formula & method & total energy change from the initial state [eV] \\
\hline
Si: silicon with 1 Pt and 1 H added, structure d1bf65 & PBEsol & -0.44 \\
GaN: GaN with 2 Mg, 1 O and 2 H added, and 2 Ga and 1 N removed, in charge state −1, structure 9b05ce & PBEsol & -1.28 \\
HfO2: monoclinic HfO2 with 1 Si and 2 H added, and 1 Hf and 1 O removed, in charge state −2, structure 76df43 & PBEsol & -2.09 \\
SiC: 4H-SiC with 3 O added, structure 625188 & PBEsol & 2.65 \\